First-principles data

At the DFT-r2SCAN level, Pd$_{2}$NiTe$_{6}$(010) (C2/m) (6.0 Å thick) shows a N(E) within ~0.2 eV of E$_{F}$ of 0.440 states/eV per atom.
According to r2SCAN+D3(BJ)-ATM, TaRhP(001) (Pnma) (3.6 Å thick) has a N(E) within ~0.2 eV of E$_{F}$ of 0.761 states/eV per atom.
At the DFT-HSE06 level, MnPtGe(11$\bar{2}$0) (P$\bar{6}$m2) (10.6 Å thick) shows a N(E) within ~0.2 eV of E$_{F}$ of 0.300 states/eV per atom, a spin polarization ratio near the Fermi energy of -22.36 % and a max. atomic spin moment m$_{s}$ of 4.312 μB.
According to DFT-PBEsol, Sr$_{4}$Pt$_{2}$Au(10$\bar{1}$1) (R$\bar{3}$m) (8.8 Å thick) has a N(E) within ~0.2 eV of E$_{F}$ of 0.716 states/eV per atom.
According to DFT-HSE06, the (110) surface of Y3ScIr4 (P4/mmm) (9.3 Å film) has a N(E) within ~0.2 eV of E$_{F}$ of 0.543 states/eV per atom.
At the DFT-HSE06 level, Y2Cu6Al (P-3m1) shows a N(E) within ~0.2 eV of E$_{F}$ of 0.385 states/eV per atom.
At the DFT-PBEsol level, Ta$_{2}$W$_{2}$Mo (R$\bar{3}$m) shows a N(E) within ~0.2 eV of E$_{F}$ of 0.503 states/eV per atom, a G$_{VRH}$ of 101.3 GPa, a Hill Young's modulus E$_{H}$ of 269.8 GPa, a stiffness matrix element C11 of 394.9 GPa, a stiffness matrix element C12 of 199.9 GPa and a stiffness matrix element C13 of 205.6 GPa.
At the HISS level, the (100) surface of Fe2Ir (C2/m) (8.3 Å film) shows a N(E) within ~0.2 eV of E$_{F}$ of 0.305 states/eV per atom, a spin polarization ratio near the Fermi energy of -30.24 % and a max. atomic spin moment m$_{s}$ of 3.380 μB.
At the DFT-PBEsol level, SrNiGeN (P4/nmm) (remark: doubtful) shows a N(E) within ~0.2 eV of E$_{F}$ of 0.286 states/eV per atom.
According to DFT-r2SCAN, ordered Sr$_{0.375}$Ca$_{0.625}$(11$\bar{2}$0) (R$\bar{3}$m) (8.0 Å thick) (remark: doubtful) has a N(E) within ~0.2 eV of E$_{F}$ of 1.232 states/eV per atom.
According to r2SCAN+SOC, SrIrRh2Ga4 (R-3m) has a N(E) within ~0.2 eV of E$_{F}$ of 0.399 states/eV per atom.
At the vdW-DF-cx level, LaRuFeSi$_{2}$ (I$\bar{4}$m2) shows a N(E) within ~0.2 eV of E$_{F}$ of 0.587 states/eV per atom.